First-principles data

When NbRh3Al2 (P4/mmm, tetragonal) is calculated with DFT-LDA, the average DOS within approximately ±0.2 eV of the Fermi level is 0.352 states/eV per atom.